| formula | case | method | remark | segregation energy from a substitutional site in bulk Si (negative if bound) [eV] |
|---|---|---|---|---|
| B substituting for Si at the Σ9 (221)[1-10] symmetric tilt grain boundary in diamond-cubic Si | substituting for Si 1.6 Å from the boundary plane, charge 0, one solute atom per 1.33 nm² | r2SCAN | not checked against measurements; its zero is rough, as the thin grains aren't like the bulk; a carrier is delocalized, so it depends on the cell's size | -0.16 |